Compound	Symmetry	System	Theory	Remark	Result
gaseous Sn(NEtMe)2	-	name: bis(ethylmethylamido)tin	ωB97M-V without VV10//ωB97X-D3(BJ)	not checked against measurements	mean static electronic polarizability volume α′ 21.1 Å³
low-density amorphous InGaZnO4 (5.53 g/cm³)	-	O atom (bonded to 1 In, 1 Ga and 2 Zn; to 1 Ga and 2 Zn without the defect; 3.66 Å from the defect) at an O vacancy holding one H (charge +1; as H on metal; the missing O was bonded to 1 In, 2 Ga and 1 Zn; nearest metals Ga at 1.7 Å, In at 2.5 Å, Ga at 2.6 Å, Zn at 2.7 Å and Ga at 3.4 Å)	DFT (r2SCAN)	not checked against measurements; a learned potential made the glass; without the cell's charged background, about 0.2 eV higher per unit of positive charge; with the core hole its sign may differ	initial-state O 1s core-level shift (CLS) from the mean O binding energy in the defect-free film -0.28 eV; O 1s binding energy shift in the initial-state approximation, relative to the same atom without the defect -0.10 eV
gas-phase dissociative attachment (e + AsH(SiH3) → SiH3 + AsH⁻)	-	-	r2SCAN-D4//ωB97X-D3(BJ)	not checked against measurements	0 K thermochemical threshold energy 1.47 eV
first intermediate in the aqueous cleavage of the B-O bond of B(OH)2-OPO(OH)2 (a cluster model of borophosphosilicate glass) by acid hydrolysis with H3O⁺	-	3 further explicit waters, etchant at 1 mol/L, associative path; at this point: adduct	ωB97M-V/SMD//B3LYP-D4	-	Wiberg bond index of the B–O bond to the leaving group 0.72; IAO atomic charge at the B centre 0.93 e; net atomic charge of the leaving O from IAO population analysis -0.85 e
clean copper (111) surface	-	reaction Ru(EtCp)2 → C14H17Ru* + H* (by C-H scission; Ru(EtCp)2 = bis(ethylcyclopentadienyl)ruthenium) at a full inhibitor layer of methanethiol (bound by MeSH → CH3S* + ½ H2; 6.1 per nm²), less one molecule per cell,, 1.48 nm² cell	r2SCAN+rVV10	an unconfirmed saddle; the inhibitors move aside, over an unknown barrier	dTS(C–H), reacting atoms 1.70 Å; dTS(H–Cu), reacting atoms 1.55 Å; dTS(C–Cu), reacting atoms 2.05 Å
CF3 adsorbed on α-cristobalite SiO2(101) with 2.4 OSiMe3 and 2.4 OH per nm²	-	coverage 0.61 per nm², reacted: split into C2H3F2 (with CH3 from the surface, unbound) and F (on Si), 1 C-F bond opened	r2SCAN+rVV10	not checked against measurements; one of several forms of this termination; other products may be lower	reactive adsorption energy from the gas (negative if exothermic) -2.29 eV
one Cu atom on a free-standing 1H-WS2 monolayer with an S tetravacancy, two adjacent sites vacant in both the top and bottom faces	-	-	HSE06+rVV10 on r2SCAN+rVV10 geometries	the same calculation in r2SCAN+rVV10 missed its lab check; a lower state that displaces an atom of the sheet isn't counted	−ΔE_ads at the most stable site, relative to the free atom 3.17 eV; most favorable site energy, adatom on the perfect sheet as reference -2.21 eV
(2×1) Si(001) with H termination everywhere else	-	band of the Si-H stretch of SiH bonded to two Si (one mode per cell) at the reacting site after the step Cl* + H* → HCl(g) (with both atoms from the first of two neighbouring top atoms that aren't dimerised (SiH-Cl and SiH-H); each site atom also has an outer H), 2.4 nm² cell	DFT (PBEsol)	not checked against measurements; the product may have lower forms; rough, from few k-points	IR band intensity per simulation cell (sum over both field directions parallel to the surface) 8.8 km/mol
baddeleyite-type HfO2	-	point defect B_{i}, charge +1	DFT (r2SCAN)	such values missed their lab check, which had only other elements; the frozen core may make Hf's shifts 10 to 20% too large	initial-state shift in Hf 4f core-electron binding energy (ΔCEBE) from its perfect-crystal value, for a single atom 3.4 Å from the defect center 0.45 eV
CsCl-type RhBe	-	r2SCAN structure	LAK + Boltzmann transport with a constant mean free path	not checked against measurements	[ρ(B) − ρ(0)]/ρ(0) (orbital, B ⊥ J, mean of three axes, Bλ = 100 T nm) 0.21 %; [ρ(B) − ρ(0)]/ρ(0) (orbital, B ⊥ J, mean of three axes, Bλ = 1000 T nm) 9.7 %; longitudinal orbital MR (three-axis average, field × mean free path = 100 T nm) 0.050 %; longitudinal orbital MR (three-axis average, field × mean free path = 1000 T nm) 1.7 %
reaction W(O)H(g) + e⁻ → WO⁺(g) + H⁻(g) + e⁻	-	-	B2GP-PLYP-D3(BJ)//ωB97X-D3(BJ)	not checked against measurements	0 K thermochemical threshold energy 9.97 eV
reaction Mo((CH3)3CN)2(N(CH3)2)2* + O* → Mo((CH3)3CN)2(CH3NCH2)(N(CH3)2)* + OH* on Mo(111)	-	-	optB88-vdW//rev-vdW-DF2	this method puts whole depositions too far uphill	ΔrE for separately adsorbed species -0.18 eV
the aqueous cleavage of the Si-H bond of SiH2(SiH3)-H (a cluster model of silicon) by HF	-	3 further explicit waters, etchant at 1 mol/L, direct path with no adduct	ωB97M-V/SMD//B3LYP-D4	this method missed its lab check	relative Gibbs energy of the pre-reactive complex (25 °C, separated reactants as zero) 28.1 kJ/mol; Gibbs free energy of activation for Si–F bond formation, Si–H bond cleavage and 4 H transfers at 25 °C relative to the separated reactants 89.5 kJ/mol; product-complex free energy at 25 °C, referenced to the free reactants -41.2 kJ/mol
H-covered Ge(001)-2×1	-	reaction H* + H* → H2(g) (recombinative desorption) with one atom from each of two neighbouring top atoms that aren't dimerised (GeH-H and GeH-H), 2.56 nm² cell	HSE06-D3(BJ)//r2SCAN+rVV10 with a ωB97M-V cluster correction	not checked against measurements	reaction energy including product desorption 0.06 eV; pre-desorption reaction energy (to adsorbed products) 0.04 eV; ΔE_des of the gaseous product 0.02 eV
clean tungsten (110) surface	-	reaction Hf(MeCp)2Me(OMe) → Hf(MeCp)2(OMe)* + Me* (Hf(MeCp)2Me(OMe) = methoxo(methyl)bis(methylcyclopentadienyl)hafnium) at a full inhibitor layer of 3-hexyne (bound by hexyne → C6H9* + ½ H2; 3.4 per nm²), 1.48 nm² cell	rev-vdW-DF2//r2SCAN+rVV10	not checked against measurements; a product has no bond to the surface, and might desorb	reaction energy with the products still adsorbed, referenced to the separated reactants 0.71 eV
2H-WS2	P63/mmc	Rh on W's site	r2SCAN+rVV10 with HSE06 band edges	less sure for a partly filled d or f shell	(+1/0) donor level above the valence band 0.19 eV; (+1/0) donor level below the conduction band 1.39 eV; (0/−1) acceptor level above the valence band 0.79 eV; (0/−1) acceptor level below the conduction band 0.79 eV